Computed values

We ran r2SCAN on Al6AsN5 (P31m) (remark: doubtful) and found that its harmonic average of the effective mass of holes over crystal directions is 1.723 m₀.
We ran MS0 on CsNa2AgO2 (cesium sodium silver oxide) (I4/mmm, tetragonal) (remark: doubtful) and found that its harmonic average of the effective mass of holes over crystal directions is 2.245 m₀.
We ran LDA on Ca3Sc2O6 (I4/mmm) and found that its harmonic average of the effective mass of holes over crystal directions is 1.181 m₀.
When AlIn6As2P5 (Cm, monoclinic) is calculated with LDA, the harmonic average of the effective mass of holes over crystal directions is 0.094 m₀.
When Zn4Cd2S2TeSe3 (Cm, monoclinic) (under uniaxial strain of +2% in the [001] direction, other dimensions fixed) is calculated with PBEsol, the harmonic average of the effective mass of holes over crystal directions is 0.221 m₀, the elastic strain energy is 2.517 meV atom⁻¹ and the axial stress under uniaxial loading (tensile positive) is 1.880 GPa.
We ran r2SCAN on MgBeZn4S6 (Cm) (+1% uniaxial strain along [100]) and found that its harmonic average of the effective mass of holes over crystal directions is 0.634 m₀, its elastic strain energy is 0.534 meV atom⁻¹ and its axial stress under uniaxial loading (tensile positive) is 0.963 GPa.
We ran MS2 on Mg3WO6 (magnesium tungsten oxide) (R3, rhombohedral) and found that its harmonic average of the effective mass of holes over crystal directions is 1.878 m₀.
When BaSr2Ti3O9 (barium strontium titanium oxide) (P-3m1, trigonal) (+0.8% uniaxial deformation along [11-20]) is calculated with mBJ, the harmonic average of the effective mass of holes over crystal directions is 1.352 m₀.
We ran PBEsol on ordered Zr0.5Ti0.5O2 (P-421m, tetragonal) and found that its harmonic average of the effective mass of holes over crystal directions is 2.387 m₀.
We ran PBEsol on Y3GaO6 (Cmc21) (+2% biaxial strain in the (001) plane) (remark: doubtful) and found that its harmonic average of the effective mass of holes over crystal directions is 1.667 m₀.
When ordered Sn0.75Si0.25SSe (P2/m, monoclinic) (under biaxial strain of +1.5% in the (100) plane) is calculated with HLE17, the harmonic average of the effective mass of holes over crystal directions is 1.658 m₀.
When BaNb2O6 (barium niobium oxide) (Pmma, orthorhombic) (under biaxial strain of -1.2% in the (001) plane) is calculated with r2SCAN, the harmonic average of the effective mass of holes over crystal directions is 1.905 m₀, the elastic strain energy is 4.620 meV atom⁻¹ and the mean biaxial stress (tension positive) is -4.150 GPa.
When BaSrCl4 (P4/mmm) is calculated with r2SCAN (remark: doubtful: two programs disagree under PBEsol), the harmonic average of the effective mass of holes over crystal directions is 1.162 m₀.
When CaMnO3 (calcium manganese oxide) (Cmcm, orthorhombic) is calculated with PBEsol+U (remark: doubtful), the harmonic average of the effective mass of holes over crystal directions is 4.118 m₀.
When ordered In0.2Ga0.8P0.4As0.6 (Imm2, orthorhombic) is calculated with r2SCAN+rVV10, the harmonic average of the effective mass of holes over crystal directions is 0.155 m₀.
We ran PBEsol on H4MnBi3NS6 (R3, rhombohedral) (remark: doubtful) and found that its harmonic average of the effective mass of holes over crystal directions is 1.399 m₀.